Simulation summary

CrBr2 [P42/mnm], (001) surface, 9.4 Å film; r2SCAN+rVV10; surface energy 0.65 J/m²
(001) Hf2TaNbGe2 surface [No. 71], film thickness 7.3 Å; SevenNet-l3i5 (machine-learned potential); surface energy 1.37 J/m²
(11-20) KLuO2 surface [No. 166], film thickness 5.0 Å; r²SCAN; surface energy 1.46 J/m²
Hf3Au5 [P4/mmm], (110) surface, 4.9 Å film; r²SCAN; surface energy 1.31 J/m²
BaMgS2 [Pmmn], (001) surface, 9.4 Å film; HSE06; surface energy 0.38 J/m²
(11-20) MgScIr2Ga2 surface [No. 164], film thickness 8.7 Å; HSE06 (remark: doubtful: it includes the strain energy of another functional's geometry); surface energy 1.71 J/m²
Fe2Co2Ni [R3m], (11-20) surface, 7.4 Å film; GGA-PBEsol; surface energy 2.75 J/m²
NbAsO5 [P4/n], (100) surface, 6.6 Å film; HSE06; surface energy 0.95 J/m²
Ti2ZnN [P63/mmc], (10-10) surface, 5.2 Å film; PET-MAD-S 1.6 (machine-learned potential); surface energy 2.32 J/m²
(10-10) NiNbP2 surface [No. 194], film thickness 11.6 Å; GGA-PBEsol; surface energy 2.07 J/m²
(11-20) Ti4AuZnC2 surface [No. 187], film thickness 7.6 Å; r²SCAN; surface energy 2.11 J/m²
(110) ZrNiCuAl surface [No. 216], film thickness 6.5 Å; PET-OMat-S (machine-learned potential); surface energy 1.70 J/m²
(100) Ta2Mo9 surface [No. 2], film thickness 15.5 Å; r2SCAN+SOC (remark: doubtful: it includes the strain energy of another functional's geometry); surface energy 3.46 J/m²
Ca2AuO2Br [R-3m], (11-20) surface, 7.5 Å film; MACE-MPA-0 (machine-learned potential); surface energy 0.70 J/m²
(10-10) ScInTe2 surface [No. 166], film thickness 10.8 Å; HSE06 (remark: doubtful: it includes the strain energy of another functional's geometry); surface energy 0.65 J/m²
Pd5Cu4 [I4/mmm], (110) surface, 11.4 Å film; r²SCAN; surface energy 1.67 J/m²